Computed values

Formula	Space group	Functional	Energy of mixing from Y3MnAl3Si2 and Y3MnAl3Ge2 in the P-62m structure [meV/atom]	Shear modulus (Hill average) [GPa]	Young's modulus (Hill average) [GPa]	Highest zone-centre vibration of the computed cell [cm⁻¹]	Poisson's ratio (Hill average)	Longitudinal speed of sound in a polycrystal [km/s]
hexagonal Y3MnAl3SiGe	No. 174	DFT (PBEsol)	0.181	72.12	172.9	310.4	0.199	6.245